Simulation summary

According to SevenNet-l3i5 (machine-learned potential), the (100) surface of ScInCrF6 [C2] (11.6 Å film) has a γ_surf of 0.31 J m⁻². According to GGA-PBEsol, a boron atom occupying a silicon lattice site (BSi) in In2Si2O7 [C2/m] (1 of 8 replaced) has a M_tot per cell of 1 μB and a largest local spin magnetic moment μ_spin of 0.403 μB.